DFT results

We ran rev-vdW-DF2 on Nb3Bi2Te5 in I-43m and found that its theoretical minimum vertical gap between the valence and conduction bands is 0.67 eV.
We ran hybrid DFT (HSE06) on Mg2CdAs2 in P3m1 and found that its theoretical minimum vertical gap between the valence and conduction bands is 1.04 eV.
When SrTl2Te2 in P4/nmm is calculated with hybrid DFT (HSE06), the theoretical minimum vertical gap between the valence and conduction bands is 0.85 eV and the theoretical Eg (with SOC) is 0.24 eV.
When CsOF8P in P-1 is calculated with hybrid DFT (HSE06), the theoretical minimum vertical gap between the valence and conduction bands is 6.12 eV.
When PtMnBiO5 in Pbam is calculated with DFT (r2SCAN), the theoretical minimum vertical gap between the valence and conduction bands is 1.35 eV and the theoretical Eg (with SOC) is 0.98 eV.
When Mg6SiO8 in Fm-3m is calculated with hybrid DFT (HSE06), the theoretical minimum vertical gap between the valence and conduction bands is 6.85 eV.
We ran hybrid DFT (HSE06) on BeSiS3 in C222 and found that its theoretical minimum vertical gap between the valence and conduction bands is 3.34 eV.
When NbNaSiO5 in Pnma is calculated with hybrid DFT (HSE06), the theoretical minimum vertical gap between the valence and conduction bands is 4.96 eV.
When Be2SnGeP4 in I-4 is calculated with hybrid DFT (HSE06), the theoretical minimum vertical gap between the valence and conduction bands is 1.85 eV.
We ran hybrid DFT (HSE06) on K2Na2BeP2 in R-3m and found that its theoretical minimum vertical gap between the valence and conduction bands is 2.01 eV.
We ran r2SCANh on Zr3TaO3NS4 in P21 and found that its theoretical minimum vertical gap between the valence and conduction bands is 3.35 eV, its theoretical Eg (with SOC) is 2.99 eV, its volumetric mass density is 5.87 g/cm³ and its decomposition energy ΔEd (compound minus competing phases) is 41 meV/atom.
When CsDySb2Te5 in Pnma is calculated with hybrid DFT (HSE06) (remark: 4f levels left out), the theoretical minimum vertical gap between the valence and conduction bands is 1.47 eV.